{"compound": "PtSn₃S₅Se₃", "space_group": "Pm", "system": "chlorine substituting for sulfur (Cl_S) (site 1 of 5), 1-in-10 replacement", "method": "optB88-vdW", "remark": "doubtful: it includes the strain energy of another functional's geometry", "substitutional energy [eV]": -0.5}